NpOBr2 (Cm) / r2SCAN+rVV10 / electron occupation of the 6d subshell per neptunium atom 1.5 / neptunium 6d band centre (filled states only, valence band top at zero) -3.64 eV / electron occupation of the 5f subshell per neptunium atom 3.8 / neptunium 5f band centre (filled states only, valence band top at zero) -0.88 eV / electron occupation of the 2p subshell per oxygen atom 4.6 / oxygen 2p band centre (filled states only, valence band top at zero) -3.51 eV
LiEu2IrO6 (P21/c) / r2SCAN / electron occupation of the 2p subshell per oxygen atom 4.8 / centroid of the occupied O 2p PDOS (EF = 0) -3.53 eV
A15 Mo3Ge / r2SCAN / electron occupation of the 4d subshell per molybdenum atom 5.3 / centroid of the occupied Mo 4d PDOS (EF = 0) -3.09 eV / electron occupation of the 4s subshell per germanium atom 1.2 / centroid of the occupied Ge 4s PDOS (EF = 0) -10.40 eV / electron occupation of the 4p subshell per germanium atom 2.8 / centroid of the occupied Ge 4p PDOS (EF = 0) -4.52 eV
C9H16BNS (Cc) / r2SCAN+rVV10 / electron occupation of the 2p subshell per carbon atom 3.0 / carbon 2p band centre (filled states only, valence band top at zero) -5.15 eV / electron occupation of the 1s subshell per hydrogen atom 0.7 / hydrogen 1s band centre (filled states only, valence band top at zero) -5.46 eV / electron occupation of the 2p subshell per boron atom 2.2 / boron 2p band centre (filled states only, valence band top at zero) -3.19 eV
Pr5Ge3C (P6_3/mcm) / r2SCAN / electron occupation of the 5d subshell per praseodymium atom 2.0 / electron occupation of the 4s subshell per germanium atom 1.4 / centroid of the occupied Ge 4s PDOS (EF = 0) -7.59 eV / electron occupation of the 4p subshell per germanium atom 3.1 / centroid of the occupied Ge 4p PDOS (EF = 0) -1.34 eV / electron occupation of the 2p subshell per carbon atom 3.1
BaAgSi2 (Cmcm) / r2SCAN / electron occupation of the 5p subshell per barium atom 6.0 / centroid of the occupied Ba 5p PDOS (EF = 0) -13.23 eV / electron occupation of the 4d subshell per silver atom 9.8 / centroid of the occupied Ag 4d PDOS (EF = 0) -4.99 eV / electron occupation of the 3p subshell per silicon atom 3.3 / centroid of the occupied Si 3p PDOS (EF = 0) -2.74 eV
CaLa2Sb2 (P4/mbm) / r2SCAN+rVV10 / electron occupation of the 5p subshell per antimony atom 3.9 / centroid of the occupied Sb 5p PDOS (EF = 0) -2.47 eV
Ba2Cu3O4F2 (I4/mmm) / r2SCAN+U / electron occupation of the 5p subshell per barium atom 5.9 / barium 5p band centre (filled states only, valence band top at zero) -12.26 eV / electron occupation of the 3d subshell per copper atom 9.2 / copper 3d band centre (filled states only, valence band top at zero) -4.23 eV / electron occupation of the 2p subshell per oxygen atom 5.2 / oxygen 2p band centre (filled states only, valence band top at zero) -3.37 eV
TlPdH2Cl8 (P-1) / r2SCAN+rVV10 / electron occupation of the 6s subshell per thallium atom 1.1 / thallium 6s band centre (filled states only, valence band top at zero) -6.72 eV / electron occupation of the 6p subshell per thallium atom 1.3 / electron occupation of the 4d subshell per palladium atom 8.4 / palladium 4d band centre (filled states only, valence band top at zero) -3.24 eV / electron occupation of the 1s subshell per hydrogen atom 0.5
Y4GePS2 (P2/m) / r2SCAN / electron occupation of the 4d subshell per yttrium atom 2.0 / electron occupation of the 4s subshell per germanium atom 1.3 / centroid of the occupied Ge 4s PDOS (EF = 0) -8.39 eV / electron occupation of the 4p subshell per germanium atom 3.2 / centroid of the occupied Ge 4p PDOS (EF = 0) -1.86 eV / electron occupation of the 3p subshell per phosphorus atom 4.0
MgPd7Au4 (P-1) / r2SCAN / electron occupation of the 4d subshell per palladium atom 9.4 / centroid of the occupied Pd 4d PDOS (EF = 0) -2.17 eV / electron occupation of the 5d subshell per gold atom 9.7 / centroid of the occupied Au 5d PDOS (EF = 0) -4.08 eV
Zr6NiAl2 (P-62m) / r2SCAN / electron occupation of the 4d subshell per zirconium atom 3.1 / centroid of the occupied Zr 4d PDOS (EF = 0) -1.46 eV / electron occupation of the 3d subshell per nickel atom 8.7 / centroid of the occupied Ni 3d PDOS (EF = 0) -2.65 eV / electron occupation of the 3p subshell per aluminum atom 2.4 / centroid of the occupied Al 3p PDOS (EF = 0) -1.93 eV